Calculated properties

At the hybrid DFT (HSE06) level, B_Si near the a-SiO2/a-InGaZnO4 interface (model 2) (3.0 angstroms inside the SiO2 (amorphous) from interface 1) (remark: one site in one model; includes a wider rearrangement of the stack; this method missed its lab check) shows a 0/-1 CTL referenced to the VBM of amorphous InGaZnO4 of 0.91 eV.
At the HISS level, O vacancy with added S near the amorphous Al2O3/amorphous InGaZnO4 interface (6.4 angstroms inside the InGaZnO4 (amorphous) from interface 1) (remark: one site in one model; the glass itself may hold the carrier; its depth differs with its charge; the same calculation in HSE06 missed its lab check) shows a +2/0 CTL referenced to the VBM of amorphous InGaZnO4 of 2.68 eV.